DFT results

Q: What does transition-state theory on optB88-vdW//r2SCAN+rVV10 give for trimethylaluminium adsorbed on a full inhibitor layer of aniline (bound by aniline → C6H6N* + ½ H2; 2.7 per nm²), less one molecule per cell, on pristine W(110) (1.48 nm² cell, gas at 10 Pa) (remark: not checked against measurements; with estimated vibrations)?
A: The log10 of the equilibrium site occupancy (fraction of sites) by the intact molecule at 250 °C, neglecting reactions is 0.0.

Task: estimate the transition-state theory on HSE06-D3(BJ)//r2SCAN+rVV10 result for MoCl5 adsorbed on a full inhibitor layer of octylphosphonic acid (bound by OctPO3H2 + OH* → PC8H18O3* + H2O; 4.1 per nm²) on amorphous SiO$_{2}$ film surface with an areal OH density of 4.1/nm² (1.45 nm² cell, gas at 10 Pa) (remark: not checked against measurements; one patch of a glass that a learned potential made; the slab has a lower form; with estimated vibrations).
Answer: log10 of the equilibrium site occupancy (fraction of sites) by the intact molecule at 400 °C, neglecting reactions -8.7

Q: What does transition-state theory on rev-vdW-DF2//r2SCAN+rVV10 give for tetrakis(dimethylamido)hafnium adsorbed on a full inhibitor layer of (dimethylamino)dimethyl(3,3,3-trifluoropropyl)silane (bound by SiMe2(C2H4CF3)(NMe2) + H* → SiC5H10F3* + C2H7N; 1.7 per nm²), less one molecule per cell, on amorphous HfO$_{2}$ film surface with an areal OH density of 6.7/nm² (1.19 nm² cell, gas at 10 Pa) (remark: not checked against measurements; one patch of a glass that a learned potential made; with estimated vibrations)?
A: The log10 of the equilibrium site occupancy (fraction of sites) by the intact molecule at 250 °C, neglecting reactions is -5.7.

Q: What does transition-state theory on optB88-vdW//r2SCAN+rVV10 give for bis(ethylcyclopentadienyl)ruthenium adsorbed on a full inhibitor layer of butylsilane (bound by SiH3(nBu) → SiC4H11* + ½ H2; 5.6 per nm²), less one molecule per cell, on TiN(100) (clean surface) (1.78 nm² cell, gas at 10 Pa) (remark: not checked against measurements; with estimated vibrations)?
A: The log10 of the equilibrium site occupancy (fraction of sites) by the intact molecule at 250 °C, neglecting reactions is -7.1.

Q: What does transition-state theory on r2SCAN+rVV10 give for HfCl4 adsorbed on a full inhibitor layer of butanethiol (bound by BuSH → C4H9S* + ½ H2; 5.6 per nm²), less one molecule per cell, on pristine Cu(110) (1.08 nm² cell, gas at 10 Pa) (remark: not checked against measurements; with estimated vibrations)?
A: The log10 of the equilibrium site occupancy (fraction of sites) by the intact molecule at 250 °C, neglecting reactions is -8.8.